Simulation summary

Crystal & Symmetry & Functional & Remark & Harmonic average of the effective mass of holes over crystal directions [m0] \\
\hline
K4Pd2S3O3 & Cm & r2SCAN+rVV10 & doubtful & 2.783 \\
Li2HgSiSe4 & No. 121 & r2SCAN+SOC & doubtful & 1.227 \\
Ag2ScGaSSe3 & P1 & DFT (LDA) & - & 0.774 \\
NaBaAgHfSe4 & No. 82 & DFT (r2SCAN) & - & 0.707 \\